Simulation summary

Compound  Symmetry  Case  Functional  Remark  Result
Ti4CuSi4  C2/m, No. 12  (010) slab, 7.2-Å-thick slab  hybrid DFT (HSE06)  -  calculated band gap 0.0 eV
Sr2Au2Al  Fdd2, No. 43  neutral oxygen in an interstitial position (O_i), 30-site supercell, all Δμ = 0 relative to the elemental phases  r2SCAN+rVV10  doubtful: it includes the strain energy of another functional's geometry  E_form -5.1 eV
MgCu2O3  Pmmn, No. 59  phosphorus substituting for magnesium (P_Mg), 12.5% P doping  DFT (LDA)  -  electronic density of states near the Fermi level (within about 0.4 eV) 0.438 states/eV per atom
Ca2Au3InGa4  P-4m2, No. 115  -  hybrid DFT (HSE06)  -  electronic density of states near the Fermi level (within about 0.4 eV) 0.322 states/eV per atom
TiNbSi4  F222  (110) surface, 8.3 Å film  rev-vdW-DF2  -  electronic density of states near the Fermi level (within about 0.2 eV) 0.481 states/eV per atom
Fr2ZnSe2  Ibam, No. 72  neutral selenium-site vacancy (V_Se), 30-site supercell, all Δμ = 0 relative to the elemental phases  MS1  doubtful: it includes the strain energy of another functional's geometry  E_form 3.4 eV
FePd6Zn5  C2/m, No. 12  -  r2SCAN+rVV10  -  atomic volume 14 Å³/atom
FeC6Sn2N6  P-3  sheet, 1 layer  r2SCAN+D3(BJ)  doubtful  direction-averaged hole mass m_h (harmonic mean) 2.848 m0
K2Na3LiNi2O4  C222  -  DFT-PBEsol  -  net spin moment 0.2 μB/atom
RbSb2  C2/m, No. 12  (110) slab, 4.0-Å-thick slab  HISS  doubtful: the k-mesh, or the interpolation on it, may be too coarse  calculated minimum direct energy gap 0.182 eV
Mg2Ni3In3  P63/mcm, No. 193  germanium substituting for indium (Ge_In), site fraction 1/12  DFT (LDA)  -  electronic density of states near the Fermi level (within about 0.4 eV) 0.383 states/eV per atom
Sr3SiCl2  Immm, No. 71  -  HISS  -  calculated band gap 0.8 eV